With PET-OMat-S (machine-learned potential), we obtain for Au3Pd4Mo in I4/mmm a polycrystalline shear modulus in the Voigt-Reuss-Hill approximation of 53.39 GPa, an E_VRH of 144.3 GPa, an ω_max(Γ) of the simulation cell of 203.0 cm^-1, a Poisson's ratio (Voigt–Reuss–Hill average) of 0.352, a polycrystalline longitudinal elastic wave velocity v_l of 4.049 km/s and a transverse wave speed c_T in a polycrystalline solid of 1.936 km/s.

With PET-OMat-S (machine-learned potential), we obtain for Si3Bi4 in P-43m a polycrystalline shear modulus in the Voigt-Reuss-Hill approximation of 16.20 GPa, an E_VRH of 42.21 GPa, an elastic stiffness c11 of 49.80 GPa, an elastic stiffness c12 of 28.52 GPa, an elastic stiffness c44 of 21.48 GPa and a Poisson's ratio (Voigt–Reuss–Hill average) of 0.302.

With PET-OMat-S (machine-learned potential), we obtain for NiCr5 in Cmmm a polycrystalline shear modulus in the Voigt-Reuss-Hill approximation of 84.04 GPa, an E_VRH of 215.4 GPa, a Poisson's ratio (Voigt–Reuss–Hill average) of 0.282, a polycrystalline longitudinal elastic wave velocity v_l of 5.998 km/s, a transverse wave speed c_T in a polycrystalline solid of 3.307 km/s and a Debye temperature (elastic) of 486.4 K.

Calculations on Co2Pt3Mo3 in Pmm2 with MACE-MPA-0 (machine-learned potential) yield a polycrystalline shear modulus in the Voigt-Reuss-Hill approximation of 74.28 GPa, an E_VRH of 202.1 GPa, a Poisson's ratio (Voigt–Reuss–Hill average) of 0.360, a polycrystalline longitudinal elastic wave velocity v_l of 4.886 km/s, a transverse wave speed c_T in a polycrystalline solid of 2.282 km/s and a Debye temperature (elastic) of 314.3 K.

With MACE-MPA-0 (machine-learned potential), we obtain for BaGe3O4 in P-62c (in the unit cell of BaSn3O4) a polycrystalline shear modulus in the Voigt-Reuss-Hill approximation of 13.01 GPa, an E_VRH of 32.06 GPa, an elastic stiffness c11 of 23.53 GPa, an elastic stiffness c12 of 12.68 GPa, an elastic stiffness c13 of 9.95 GPa and an elastic stiffness c33 of 90.98 GPa.

Calculations on TiFr2H6 in P-3m1 with PET-MAD-S 1.6+D3(BJ) (machine-learned potential) yield a polycrystalline shear modulus in the Voigt-Reuss-Hill approximation of 8.99 GPa, an E_VRH of 23.00 GPa, an elastic stiffness c11 of 34.29 GPa, an elastic stiffness c12 of 13.30 GPa, an elastic stiffness c13 of 13.61 GPa and an elastic stiffness c33 of 17.14 GPa.

Calculations on CoUBa2S6 in Fm-3m with SevenNet-l3i5 (machine-learned potential) yield a polycrystalline shear modulus in the Voigt-Reuss-Hill approximation of 27.87 GPa, an E_VRH of 72.78 GPa, an elastic stiffness c11 of 94.99 GPa, an elastic stiffness c12 of 46.26 GPa, an elastic stiffness c44 of 30.48 GPa and a Poisson's ratio (Voigt–Reuss–Hill average) of 0.306.

With rigid-ion Morse (force field), we obtain for Mg2ZrSnO6 in R3 a polycrystalline shear modulus in the Voigt-Reuss-Hill approximation of 97.62 GPa, an E_VRH of 248.8 GPa, an elastic stiffness c11 of 306.1 GPa, an elastic stiffness c12 of 115.2 GPa, an elastic stiffness c13 of 129.0 GPa and an elastic stiffness c33 of 294.7 GPa.

Calculations on CdPd2 in C2/m with PET-OMat-S (machine-learned potential) yield a polycrystalline shear modulus in the Voigt-Reuss-Hill approximation of 38.91 GPa, an E_VRH of 105.7 GPa, a Poisson's ratio (Voigt–Reuss–Hill average) of 0.358, a polycrystalline longitudinal elastic wave velocity v_l of 4.055 km/s, a transverse wave speed c_T in a polycrystalline solid of 1.905 km/s and a Debye temperature (elastic) of 249.3 K.

With PET-OMat-S (machine-learned potential), we obtain for In3B2Sb5 in I-4m2 a polycrystalline shear modulus in the Voigt-Reuss-Hill approximation of 23.28 GPa, an E_VRH of 60.83 GPa, an elastic stiffness c11 of 82.78 GPa, an elastic stiffness c12 of 30.38 GPa, an elastic stiffness c13 of 41.63 GPa and an elastic stiffness c33 of 78.56 GPa.

With PET-OMat-S (machine-learned potential), we obtain for PbNi6Ti in P4/mmm a polycrystalline shear modulus in the Voigt-Reuss-Hill approximation of 69.05 GPa, an E_VRH of 181.4 GPa, an elastic stiffness c11 of 236.2 GPa, an elastic stiffness c12 of 125.8 GPa, an elastic stiffness c13 of 129.5 GPa and an elastic stiffness c33 of 220.6 GPa.

Calculations on SnBr2 in P-3m1 with r²SCAN+rVV10 yield a polycrystalline shear modulus in the Voigt-Reuss-Hill approximation of 7.45 GPa, an E_VRH of 19.37 GPa, an elastic stiffness c11 of 33.08 GPa, an elastic stiffness c12 of 11.66 GPa and an elastic stiffness c13 of 10.64 GPa.